Compound & Space group & Method & Electrical resistivity at 300 K [μΩ cm] \\
\hline
Ag₃Zn & I4/mmm & r²SCAN & 4 \\